Calculated properties

When an isolated slab of 6 cation layers cleaved from bulk rutile TiO2 (P42/mnm) along the (110) plane (2×1 cell, bare, doped with 1 Zn for Ti and 1 O vacancy per 38 Å² cell, dopants in the second cation layer) is calculated with PBEsol on r2SCAN+rVV10 geometries (remark: not checked against measurements), the solution energy (taking up wurtzite ZnO and giving off rutile TiO2) is 1.755 eV per Zn and the change in E_vac(dopant side) − E_vac(far side) due to doping is 0.45 eV.
We ran LDA on r2SCAN+rVV10 geometries on a freestanding Hf0.5Zr0.5O2 membrane with (100) faces and 6 cation layers, derived from the polar oIII polymorph (Pca2_1) (polar axis c, Hf and Zr in alternate planes, 1×2 cell, bare, doped with 1 Zn for Hf and 1 O vacancy per 51 Å² cell, dopants in the outermost cation layer at the face with the lower vacuum level before doping) (remark: not checked against measurements) and found that its incorporation energy of Zn from wurtzite ZnO, with monoclinic HfO2 as by-product is -0.264 eV per Zn and its vacuum-level offset relative to its undoped value (high-E_vac face minus low-E_vac face, labelled prior to doping) is 0.00 eV.
When a freestanding ZrO2 membrane with (100) faces and 6 cation layers, derived from the polar oIII polymorph (Pca2_1) (polar axis c, 1×2 cell, bare, doped with 1 Zn for Zr and 1 O vacancy per 51 Å² cell, dopants in the outermost cation layer) is calculated with r2SCAN+rVV10 (remark: not checked against measurements), the incorporation energy of Zn from wurtzite ZnO, with monoclinic ZrO2 as by-product is 0.068 eV per Zn and the change in E_vac(dopant side) − E_vac(far side) due to doping is 0.06 eV.